The (0001) surface plane of trigonal Fe₂Li₂O₉Ru₂ (space group P3c1, #158) was studied in DFT-r2SCAN, where its specific surface energy equals 1.13 J/m2.